Calculated properties

Zr6MnAg in I4/mmm by r2SCAN (remark: metallic, and in good metals electrons carry most of the heat) -> bulk over shear modulus 2.65, longitudinal sound speed 4.51 km/s, transverse sound speed 2.26 km/s, mean sound speed 2.53 km/s, Debye temperature 272 K, minimum lattice thermal conductivity 0.65 W/(m K)
Ga$_{5}$NiMg in P4/mmm, tetragonal by r2SCAN (remark: metallic, and in good metals electrons carry most of the heat) -> bulk over shear modulus 4.03, longitudinal sound speed 4.11 km/s, transverse sound speed 1.77 km/s, mean sound speed 2.00 km/s, Debye temperature 236 K, minimum lattice thermal conductivity 0.66 W/(m K)
Zn$_{4}$Ni$_{3}$Mn in Immm, orthorhombic by r2SCAN (remark: metallic, and in good metals electrons carry most of the heat) -> bulk over shear modulus 2.70, longitudinal sound speed 5.10 km/s, transverse sound speed 2.54 km/s, mean sound speed 2.85 km/s, Debye temperature 368 K, minimum lattice thermal conductivity 1.1 W/(m K)
Sn$_{8}$NiCa$_{2}$ in P4/mmm, tetragonal by r2SCAN (remark: metallic, and in good metals electrons carry most of the heat) -> bulk over shear modulus 2.80, longitudinal sound speed 3.53 km/s, transverse sound speed 1.74 km/s, mean sound speed 1.95 km/s, Debye temperature 199 K, minimum lattice thermal conductivity 0.46 W/(m K)
InBiTeO$_{6}$ in P$\bar{3}$1c, trigonal by r2SCAN -> bulk over shear modulus 2.23, longitudinal sound speed 5.49 km/s, transverse sound speed 2.91 km/s, mean sound speed 3.25 km/s, Debye temperature 403 K, minimum lattice thermal conductivity 1.1 W/(m K)
Cd2TeSe in P-4m2 by r2SCAN+rVV10 -> bulk over shear modulus 3.47, longitudinal sound speed 3.41 km/s, transverse sound speed 1.55 km/s, mean sound speed 1.75 km/s, Debye temperature 165 K, minimum lattice thermal conductivity 0.36 W/(m K)
FePtCu in P21/m by r2SCAN (remark: metallic, and in good metals electrons carry most of the heat) -> bulk over shear modulus 3.32, longitudinal sound speed 4.46 km/s, transverse sound speed 2.07 km/s, mean sound speed 2.33 km/s, Debye temperature 293 K, minimum lattice thermal conductivity 0.86 W/(m K)
Zn$_{2}$Rh$_{2}$La$_{3}$Si$_{4}$ in Immm, orthorhombic by r2SCAN (remark: metallic, and in good metals electrons carry most of the heat) -> bulk over shear modulus 1.52, longitudinal sound speed 5.46 km/s, transverse sound speed 3.23 km/s, mean sound speed 3.58 km/s, Debye temperature 393 K, minimum lattice thermal conductivity 0.90 W/(m K)